formula, space group, system, method, remark, result
non-crystalline InGaZnO4, -, "Ga atom (bonded to 4 O; 3.39 Å from the defect) at an O vacancy holding one H (charge -1; as H on metal; the missing O was bonded to 2 In and 2 Zn; nearest metals Zn at 1.6 Å, Zn at 2.2 Å, In at 2.3 Å, In at 2.6 Å and Zn at 3.1 Å)", DFT (r2SCAN), "not checked against measurements; a learned potential made the glass; it may ionize in a larger cell; metals trap two of the electrons, and in HSE06 such forms are almost never as stable as charge +1; includes a lasting rearrangement of the glass; without the cell's charged background, about 0.2 eV higher per unit of positive charge; with the core hole its sign may differ", "initial-state Ga 1s core-level shift (CLS) from the mean Ga binding energy in the defect-free film 0.07 eV; ΔE_B(Ga 1s, initial state) with respect to the same site in the defect-free cell 0.14 eV"
amorphous SiO2 with 4.1 OH groups/nm², -, "Hf atom (in C8H20HfN2; bonded to 2 N, and to 2 O of the surface) of the adsorbed product of the step O-H* + O-Hf(NEt2)3* → (O)2Hf(NEt2)2* + HNEt2 (earlier: Hf(NEt2)4 binds at O-H and loses NEt2 as HNEt2), coverage 0.69 per nm²", r2SCAN+rVV10, "one small patch, and a learned potential made the glass; the surface is metastable, as it has a lower form; the product may have lower forms", smallest bond length d(Hf–N) 2.00 Å; maximum Hf–N bond length 2.01 Å; shortest Hf–O bond length to the surface 1.96 Å; longest Hf–O bond length to the surface 1.98 Å; vertical position with respect to the top non-H surface atom prior to adsorption 0.7 Å
fluorine interstitial (F_i) in a-In-Ga-Zn-O with In:Ga:Zn = 5:1:6, -, "at a site where it rests at charge -1 as a fluoride ion, with F bonded to Zn at 1.98 Å, In at 2.14 Å, Zn at 2.29 Å, Fermi level at the conduction band minimum, against ½F2", hybrid DFT (HSE06), a learned potential made the glass; not checked against measurements; one site in one model, formation energy in charge state -1 -3.41 eV
F-terminated amorphous Al2O3 (7.2 F nm⁻²), -, "C atom (bonded to H and 2 O) of intact adsorbed HCOOH, coverage 0.90 per nm²", r2SCAN on r2SCAN+rVV10 geometries, "one small patch, and a learned potential made the glass; the surface is metastable, as it has a lower form", ground-state QTAIM charge of C 1.65 e
non-crystalline In–Ga–Zn oxide with [In]:[Ga]:[Zn] = 4:1:1, -, "O atom (bonded to 2 In, 1 Ga and 1 Zn at 1.89 to 2.28 Å), defect-free, quenched sample 4", HSE06 on r2SCAN geometries, such values missed their lab check; a learned potential made the glass, ¹⁷O C_Q 3.59 MHz
a-C:H with 36 at.% H (modeled as C96H54), -, "one CO molecule, at one cell's bottleneck, centred 1.75 Å from the nearest atom of the undisturbed glass, closest contact O to H 1.78 Å", r2SCAN+rVV10, "the glass is a bond-switching model; for the intact gas, which may also react with the glass", jump length across the barrier 3.3 Å; largest net host-atom displacement for the hop across the barrier 0.7 Å; single-hop migration barrier from the shallower site (coarser settings) 0.02 eV; single-jump E_a from the more stable side (coarser settings) 1.80 eV
the reaction N2O* → N2* + O* on Cu(111), -, -, r2SCAN+rVV10//rev-vdW-DF2, not checked against measurements, reaction energy at infinite separation of the adsorbed species -2.28 eV
diamond cubic Si, "Fd-3m, #227", "N at a substitutional site, in its lowest form at each charge", hybrid DFT (HSE06), -, "ΔE^f (q = 0, hydrostatic, ΔV/V_0 = -1.5%) -179 meV; ΔE^f (q = 0, hydrostatic, ΔV/V_0 = +1.5%) 168 meV; change in defect formation energy at -2% biaxial strain in the (001) plane, most favorable orientation, charge state 0 -334 meV; change in defect formation energy at +2% biaxial strain in the (001) plane, most favorable orientation, charge state 0 254 meV; ΔE_form (-1% strain, uniaxial stress ∥ [110], q = 0, most stable orientation) -130 meV; ΔE_form (+1% strain, uniaxial stress ∥ [110], q = 0, most stable orientation) 2 meV"
gas-phase reaction TiCl3I → TiCl2I + Cl, -, -, PBE0-D3(BJ), -, BDE_298 369.7 kJ mol⁻¹; ΔS_rxn at 298 K and 1 bar 145 J/(mol K)
glassy HfO2, -, "reaction Hf-O + HF → Hf-F + H-O of one molecule with one Hf-O bond, at one 2.25 Å bond picked as typical, with the attacked Hf bonded to 7 O, and the leaving O to 4 Hf at angles of 94°, 102° and 125° to the bond", rev-vdW-DF2 on r2SCAN+rVV10 geometries, the same calculation in r2SCAN+rVV10 missed its lab check on reaction energies; a learned potential made the glass; other bonds change too; the search is unsure in glasses with a metal; the molecule splits at another bond first, reaction energy relative to the gas-phase molecule and the pristine glass (negative = exothermic) 0.10 eV
polar Pca2₁ ZrO2 containing In on 6.25% of cation sites together with compensating O-site vacancies on 1.56% of O sites, -, "stress-free, one quasi-random Zr30In2O63 cell, uniform polarization reversal with the polar and spacer layers swapping roles", HSE06 on r2SCAN+rVV10 geometries, -, calculated bandgap energy (at the transition state) 5.12 eV
gas-phase abstraction Pt(CH3)2(cod) + OH → Pt(cyclo[CH2CH2CHCHCH2CHCHCH])(CH3)2 + H2O, -, "cod: 1,5-cyclooctadiene", PW6B95-D3(BJ)//ωB97X-D3(BJ), the same calculation in ωB97M-V missed its lab check on transition metals' reaction enthalpies, Δ_rH(298 K) -123.1 kJ mol⁻¹
gas-phase reaction [Ca(NH2)2]2 → 2 Ca(NH2)2, -, -, CCSD(T)//PBE0-D3(BJ), not checked against measurements, enthalpy of dissociation at 298 K 316.1 kJ mol⁻¹
single gas-phase pair of neutral Co and Cs atoms, -, "lowest electronic state found, classical scattering by the repulsive part of the potential, by centre-of-mass energy", scalar-relativistic ωB97M-V, not checked against measurements, diffusion cross-section Q⁽¹⁾ at E = 100 eV 4.26 Å²; diffusion cross-section Q⁽¹⁾ at E = 300 eV 2.75 Å²; diffusion cross-section Q⁽¹⁾ at E = 1000 eV 1.54 Å²; diffusion cross-section Q⁽¹⁾ at E = 3000 eV 0.815 Å²
gas-phase dissociative ionization e⁻ + HfCpBr3 → HfBr3⁺ + Cp + 2 e⁻, -, -, PBE0-D3(BJ)//ωB97X-D3(BJ), not checked against measurements, 0 K thermochemical limit for the reaction 12.03 eV
"iPrOH adsorbed on Mo(110), with half a layer of O in threefold hollows (2×1)", -, "coverage 0.89 per nm², intact", vdW-DF2, -, "shortest interfacial O-Mo bond, adsorbate O to substrate Mo 2.46 Å"